{"formula": "La2MnZnC", "sg": "P4/mmm", "xc": "r2SCAN meta-GGA", "shortest Mn–C distance [Å]": 1.96, "shortest La–C distance [Å]": 2.67, "shortest La–Zn distance [Å]": 3.31}
{"formula": "Cs4(O2)6Br", "sg": "Im-3", "xc": "r2SCAN meta-GGA", "first-neighbor distance r(O–O) [Å]": 1.26, "shortest Cs–O distance [Å]": 3.11, "shortest Cs–Br distance [Å]": 3.98}